Simulation summary

formula; symmetry; functional; result
tetragonal ordered Mg₀.₄Cd₀.₆Se; I4̄m2; GGA-PBEsol; "shear modulus (Hill average) 15.05 GPa; Young's modulus (Hill average) 41.05 GPa; elastic constant C11 76.14 GPa; elastic constant C12 31.89 GPa; elastic constant C13 44.41 GPa"
tetragonal HfNiZr₂; P4/mmm; SevenNet-0 (machine-learned potential); "shear modulus (Hill average) 11.49 GPa; Young's modulus (Hill average) 33.31 GPa; elastic constant C11 134.1 GPa; elastic constant C12 113.4 GPa; elastic constant C13 96.30 GPa; elastic constant C33 123.7 GPa"
trigonal As₂CaCu₂Sr; P3̄m1; PET-OMat-S (machine-learned potential); "shear modulus (Hill average) 42.30 GPa; Young's modulus (Hill average) 103.2 GPa; elastic constant C11 148.0 GPa; elastic constant C12 38.44 GPa; elastic constant C13 30.06 GPa; elastic constant C33 82.16 GPa"
orthorhombic La₂Sb₂SiSn₃; Fmmm; GGA-PBEsol; "shear modulus (Hill average) 29.27 GPa; Young's modulus (Hill average) 76.44 GPa; highest zone-centre vibration of the computed cell 163.1 cm⁻¹; Poisson's ratio (Hill average) 0.306; longitudinal speed of sound in a polycrystal 3.771 km/s; transverse speed of sound in a polycrystal 1.994 km/s"
In3GaAlSb5; R3m; PET-OMAD-S (machine-learned potential); "shear modulus (Hill average) 21.90 GPa; Young's modulus (Hill average) 56.39 GPa; elastic constant C11 76.45 GPa; elastic constant C12 27.82 GPa; elastic constant C13 26.78 GPa; elastic constant C33 82.73 GPa"
Ba3SrCu2O4Se2; I4mm; SevenNet-0 (machine-learned potential); "shear modulus (Hill average) 28.50 GPa; Young's modulus (Hill average) 73.34 GPa; highest zone-centre vibration of the computed cell 405.4 cm⁻¹; energy of mixing from Ba2CuO2Se and Sr2CuO2Se in the P4/mmm structure 5.889 meV/atom; Poisson's ratio (Hill average) 0.287; longitudinal speed of sound in a polycrystal 4.061 km/s"
KNa2Au3SbAs; R3m; PET-OMAD-S (machine-learned potential); "shear modulus (Hill average) 12.64 GPa; Young's modulus (Hill average) 33.38 GPa; highest zone-centre vibration of the computed cell 221.4 cm⁻¹; energy of mixing from KNa2Au3As2 and KNa2Au3Sb2 in the R-3m structure 3.281 meV/atom; Poisson's ratio (Hill average) 0.320; longitudinal speed of sound in a polycrystal 2.547 km/s"
LaSH; P-6m2; PET-OMat-S (machine-learned potential); "shear modulus (Hill average) 50.72 GPa; Young's modulus (Hill average) 125.6 GPa; elastic constant C11 165.8 GPa; elastic constant C12 60.85 GPa; elastic constant C13 25.07 GPa; elastic constant C33 168.9 GPa"
trigonal Cd₄Hg₂SSe₅; P3m1; PET-OMat-S (machine-learned potential); "shear modulus (Hill average) 15.18 GPa; Young's modulus (Hill average) 40.93 GPa; elastic constant C11 66.38 GPa; elastic constant C12 37.50 GPa; elastic constant C13 30.94 GPa; elastic constant C33 72.76 GPa"
tetragonal AuHf₂Ni; P4mm; SevenNet-0 (machine-learned potential); "shear modulus (Hill average) 22.91 GPa; Young's modulus (Hill average) 65.76 GPa; elastic constant C11 207.8 GPa; elastic constant C12 176.7 GPa; elastic constant C13 149.4 GPa; elastic constant C33 176.3 GPa"
MgTiRhGa; F-43m; PET-OMAD-S+D3(BJ) (machine-learned potential); "shear modulus (Hill average) 49.16 GPa; Young's modulus (Hill average) 132.5 GPa; elastic constant C11 167.2 GPa; elastic constant C12 134.0 GPa; elastic constant C44 97.63 GPa; Poisson's ratio (Hill average) 0.348"
Zr2RuGe; P21/m; SevenNet-0 (machine-learned potential); "shear modulus (Hill average) 23.70 GPa; Young's modulus (Hill average) 66.83 GPa; Poisson's ratio (Hill average) 0.410; longitudinal speed of sound in a polycrystal 4.465 km/s; transverse speed of sound in a polycrystal 1.747 km/s; elastic Debye temperature 220.8 K"
monoclinic InNa₂O₄Y; P2/m; vdW-DF2; "shear modulus (Hill average) 49.98 GPa; Young's modulus (Hill average) 124.6 GPa; Poisson's ratio (Hill average) 0.246; longitudinal speed of sound in a polycrystal 5.647 km/s; transverse speed of sound in a polycrystal 3.276 km/s"
GaAlAsSb; P3m1; PET-OMAD-S (machine-learned potential); "shear modulus (Hill average) 29.86 GPa; Young's modulus (Hill average) 75.96 GPa; elastic constant C11 97.20 GPa; elastic constant C12 38.43 GPa; elastic constant C13 28.11 GPa; elastic constant C33 115.9 GPa"
Ag2ZnIn; Cmmm; MACE-MPA-0 (machine-learned potential); "shear modulus (Hill average) 11.56 GPa; Young's modulus (Hill average) 32.69 GPa; Poisson's ratio (Hill average) 0.414; longitudinal speed of sound in a polycrystal 2.993 km/s; transverse speed of sound in a polycrystal 1.147 km/s; elastic Debye temperature 145.9 K"
hexagonal As₂NbZr; P6̄m2; PET-OMat-S (machine-learned potential); "shear modulus (Hill average) 59.19 GPa; Young's modulus (Hill average) 153.9 GPa; elastic constant C11 171.9 GPa; elastic constant C12 87.67 GPa; elastic constant C13 114.1 GPa; elastic constant C33 190.8 GPa"